Within r2SCAN meta-GGA, a neutral vacancy on the hafnium sublattice in trigonal HfZrSe3Te (P3m1, #156) (supercell of 24 atoms) is found to have a density of states within about 0.4 eV of the Fermi energy of 0.195 states/eV per atom.